Calculated properties

We ran r2SCAN+rVV10 on the reaction Zn-O + H2 → Zn-H + H-O of one molecule with one Zn-O bond in amorphous Zn2SiO4 (at one 1.94 Å bond picked as typical, with the attacked Zn bonded to 4 O, and the leaving O to 1 Si and 2 Zn at angles of 101° and 134° to the bond, with the molecule beside it, before it reacts) (remark: a learned potential made the glass) and found that its distance from the attacked Zn to the leaving O is 1.94 Å, its distance from the attacked Zn to the molecule's attacking H is 2.70 Å, its distance from the molecule's attacking H to the transferred H is 0.74 Å and its distance from the leaving O to the transferred H is 2.34 Å.